Computed values

crystal & symmetry & system & method & calculated band gap [eV] \\
\hline
Hg2Zn2S3Te & P3m1 & (11-20) surface, 4.0 Å film & r2SCAN+D4 & 2.36 \\
Mo5WGe6Si6 & Amm2 & - & HSE & 0.00 \\
YSc$_{8}$ (110) & I4/mmm & film 6.9 angstroms in thickness & r²SCAN & 0.00 \\
Ir$_{3}$RhAl$_{4}$ & I4/mmm & - & HSE & 0.00 \\
Sc$_{3}$Pd$_{2}$Cu (10$\bar{1}$0) & P$\bar{3}$m1 & film 11.9 angstroms in thickness & r2SCAN+SOC & 0.00 \\
SrMgPd$_{4}$Sn$_{2}$ (11$\bar{2}$0) & R$\bar{3}$m & film 11.3 angstroms in thickness & HSE12s & 0.00 \\
Ba$_{4}$SrCaO$_{6}$ & C2/m & - & GGA-PBEsol & 1.97 \\
LaZn$_{3}$Si (100) & I4mm & film 4.2 angstroms in thickness & HSE & 0.00 \\
Cu3NiV4O14 & P1 & - & HSEsol & 2.94 \\
Ca2Au6Sb & P-3m1 & (10-10) surface, 16.5 Å film & r2SCAN+rVV10 & 0.00 \\
TiMoVO$_{6}$ (100) & P4$_{2}$nm & film 4.7 angstroms in thickness & HISS & 0.00 \\
LaYCu$_{2}$Si$_{2}$ & P$\bar{3}$m1 & - & HSE12s+SOC & 0.00 \\